Calculated properties

crystal  space group  functional  remark  formation energy [eV per atom]  lab value
ordered W₀.₁Mo₀.₉  P4/mmm  WC  doubtful: it includes the strain energy of another functional's geometry  0.00  -
Ni₂Pd₂Pt₆CoMn  Pm  OFR2  doubtful: it includes the strain energy of another functional's geometry  -0.13  -
Sn₃PbSeS₃  Cm  rev-vdW-DF2  -  -0.57  -
Sr2Mg2GaSn  P21/m  PBEsol  -  -0.47  -
Y2Pt6Si  R-3m  AM05  doubtful: it includes the strain energy of another functional's geometry  -1.05  -
LiCN  Pnma  LAK  doubtful: it includes the strain energy of another functional's geometry  -0.43  formation enthalpy = -121 kJ/mol
ordered Ba₁.₅Sr₁.₅TaN₃  Pm  BLYP  doubtful: it includes the strain energy of another functional's geometry  -1.25  -
ordered FeS₀.₅Te₀.₃₇₅Se₀.₁₂₅  I4mm  r2SCAN+D3(BJ)  -  -0.12  -
AcSbOSe₂  P4/nmm  rVV10  -  -1.74  -
Fe-Co-Pd compound Fe₅Co₃Pd₂  C2/m  PBEsol  -  0.04  -
PtTa₂Te₆ (platinum tantalum telluride)  C2/m  SevenNet-0 (machine-learned potential)  doubtful: it includes the strain energy of another functional's geometry  -0.38  -
ZnGeAs₂  Ama2  SevenNet-l3i5 (machine-learned potential)  -  -0.14  ZnGeAs2 (I-42d): formation enthalpy = -73.2 kJ/mol